GGA-PBEsol run on Pb5Se2Te3 (R-3m), (11-20) face, 6.7 Å thick layer (remark: doubtful) finished: electron work function = 4.42 eV
GGA-PBEsol run on rhombohedral AlLaO3 (R-3c), sodium atom occupying a lanthanum lattice site, sublattice concentration 1/8 finished: ΔE_sub = 8.11 eV